Simulation summary

| Compound | Theory | log10 of the specific contact resistivity in Ω·cm² |
|---|---|---|
| B substituting for Si in atomic layer 1 of the interface between amorphous Ti$_{0.33}$Si$_{0.67}$ and Si (site 2, coordinated by 1 Ti and 4 Si, sample 3) | a tunnelling model on HSE06 + spin-orbit coupling | -8.69 |
| B_Ge defect (layer 1, site 5, nearest neighbors 4 Ti + 2 Ge) in wide sample 9 of the a-Ti$_{0.50}$(Si,Ge)0.50/Si$_{0.5}$Ge$_{0.5}$ contact | a tunnelling model on r2SCAN (VASP, relaxed, force limit: 0.01, k points: 3) | -9.22 |
| P-for-Ge substitution at plane 3, site 4 (3 Ge + 1 Si coordination) in a-Ti$_{0.50}$(Si,Ge)0.50-on-Si$_{0.5}$Ge$_{0.5}$ contact sample 4 | a tunnelling model on r2SCAN (VASP, relaxed, force limit: 0.01) | -9.36 |